Simulation summary

Cr3Ru (space group Immm, #71) was studied in r²SCAN (remark: without LO-TO splitting), where its maximum zone-center phonon frequency (no LO-TO splitting) equals 304 cm⁻¹.
Ge7Si3 (space group R3m, #160) was studied in Tersoff (force field), where its wavenumber of the lowest-lying optical phonon at the Brillouin zone centre (negative if imaginary) equals 65.60 cm⁻¹.
CaGaAlS4 (space group P4/nbm, #125) was studied in PET-OMAD-S (machine-learned potential), where its B_0 equals 40 GPa.
Within r²SCAN, Hf3GeO8 (space group Pmmm) is found to have a wavenumber of the lowest-lying optical phonon at the Brillouin zone centre (negative if imaginary) of 57.75 cm⁻¹.